DFT results

Within r2SCAN meta-GGA, MgScTe2 (R-3m) is found to have an elastic shear modulus of 34 GPa and a Young's modulus of 85 GPa.
orthorhombic O₁₂P₂SiSn₃ (P2₁2₁2₁) was studied in r2SCAN meta-GGA, where its elastic shear modulus equals 48 GPa and its Young's modulus equals 117 GPa.
Within r2SCAN meta-GGA, cubic BaO₃Tc (Pm3̄m) is found to have an elastic shear modulus of 103 GPa and a Young's modulus of 259 GPa.
Na2LiSn3N3 (P31m) was studied in r2SCAN+rVV10, where its elastic shear modulus equals 33 GPa and its Young's modulus equals 84 GPa.